DFT results

A Cl-for-S substitution in ordered ZrSe$_{0.5}$S$_{1.5}$ (C2/m, No. 12) (4i, frac. coords. 0.37 0 0.05, growth conditions minimizing the defect's E$_{form}$) was studied in r²SCAN+rVV10 with HSE06 band edges, where its energy of defect formation with the Fermi level at the gap centre equals -0.40 eV.
A B-for-Si substitution in Ir$_{3}$Si$_{5}$ (P2$_{1}$/c, No. 14) (Wyckoff position 4e (0.26, 0.51, 0.71), at the chemical potential limit most favorable to the defect) was studied in r²SCAN with HSE06 band edges, where its energy of defect formation with the Fermi level at the gap centre equals 0.78 eV.